[HSE06 (partly with r2SCAN force constants) + T-matrix and Boltzmann transport] beta-SiC, Au-on-Si substitution, 1×10^20 uncharged defects per cm³, each with 3 unpaired electrons (remark: the same calculation in r2SCAN missed its lab check; leaves out scattering by the defect's spin or reorientation; from a small supercell, whose images affect the defect strongly): decrease in the lattice contribution to the thermal conductivity at 300 K = 67 %, thermal resistivity increment ΔW (300 K) = 3.8 m K/kW